Mg3Al2S6 [R3], in the Mg3Al2Se6 lattice / r2SCAN0 / calculated band-gap energy 4.59 eV
Sc2S3 [Fddd], under 1 GPa / DD-r2SCANH / calculated band-gap energy 2.18 eV; vs lab value: Sc2S3 (Fddd) at ambient pressure: band gap 2.8 eV
SrPd2CdAl [I-4m2], on the lattice of SrPd2GaAl / LDA / calculated band-gap energy 0.00 eV
TiFePt2 [I4/mmm] / HSE06 / calculated band-gap energy 0.00 eV